DFT results

r2SCAN run on trigonal ScYBN3 (P3m1) finished: conduction-band effective mass = 0.33 m_e
PBE+D3(BJ) run on rhombohedral LiBS2 (R3m) finished: conduction-band effective mass = 0.46 m_e
PBE+D3(BJ) run on orthorhombic ordered W0.25Mo0.75S2 (Imm2) (remark: doubtful) finished: conduction-band effective mass = 0.57 m_e
PBE+D3(BJ) run on rhombohedral ordered AlSe0.5S0.5 (R3m) finished: conduction-band effective mass = 0.49 m_e
PBE run on Ga4ScAlN6 (Cm), -3.6% uniaxial strain along [001] finished: conduction-band effective mass = 0.22 m_e
PBE run on AlBN2 (R3m) finished: conduction-band effective mass = 0.43 m_e
PBEsol run on Ge5SiP6, sheet, +4.8% biaxial strain in its plane finished: conduction-band effective mass = 0.26 m_e
vdW-DF-cx run on tetragonal ordered Hf0.25Zr0.75Se2 (P-4m2) finished: conduction-band effective mass = 0.53 m_e
PBE run on tetragonal TiSiO4 (I4_1md), -1.5% equibiaxial strain in (100) finished: conduction-band effective mass = 1.90 m_e
PBEsol run on monoclinic TaLuO4 (P2_1) finished: conduction-band effective mass = 1.72 m_e
r2SCAN run on monoclinic HgAgPS3 (Cc) finished: conduction-band effective mass = 0.54 m_e
RPBE run on monoclinic HfSSe (C2/m), [010]–[001] shear strain: +2.25% finished: conduction-band effective mass = 0.42 m_e
PBE run on monoclinic GeSiN2O (P2_1), +1.5% equibiaxial strain in (100) finished: conduction-band effective mass = 0.41 m_e
PBE run on hexagonal YLaH6O6 (P-6), constrained to the YInH6O6 lattice finished: conduction-band effective mass = 0.68 m_e
LDA run on rhombohedral InSbSe3 (R3m), +0.75% equibiaxial strain in (0001) finished: conduction-band effective mass = 0.28 m_e
r2SCAN run on Ge3Sn3N8 (Pm) finished: conduction-band effective mass = 0.16 m_e
GLLB-SC run on trigonal Al3SbAs2 (P3m1) finished: conduction-band effective mass = 0.13 m_e
rev-vdW-DF2 run on monoclinic ScGaO3 (Cm), [001]–[010] shear strain: +1.8% finished: conduction-band effective mass = 0.41 m_e
PBEsol run on monoclinic ordered AlP0.75As0.25 (Pm), -0.75% equibiaxial strain in (100) (remark: doubtful) finished: conduction-band effective mass = 0.32 m_e
r2SCAN run on trigonal Al2ScLaO6 (P-3m1), +0.5% equibiaxial strain in (10-10) finished: conduction-band effective mass = 2.21 m_e
r2SCAN run on 10H-SiC (P3m1), at 5 GPa finished: conduction-band effective mass = 0.46 m_e [measured: SiC (α, wurtzite, P63mc) at ambient pressure: electron mass 0.6 m_e]
PBEsol run on tetragonal Zr2LaKO6 (I-42m) finished: conduction-band effective mass = 3.17 m_e
PBEsol run on tetragonal TaK2SbO6 (P4/mmm) finished: conduction-band effective mass = 0.24 m_e
PBEsol run on orthorhombic ordered Hf0.75Zr0.25O2 (Amm2), uniaxially strained by -1.6% along [100] (remark: doubtful) finished: conduction-band effective mass = 0.83 m_e